* ZnAu₂At₄ (P4̄2m, tetragonal), Hg_Zn defect, 1 in 4: PBE0 computed widest DOS gap near the Fermi level EF 1.604 eV, computed E_gap (HOMO-LUMO) 1.604 eV
* Ni₂CoRb₂S₄ (Fmmm, orthorhombic), Co_Ni× defect, 36-atom cell, from the pure elements: r²SCAN defect formation enthalpy ΔHf 0.18 eV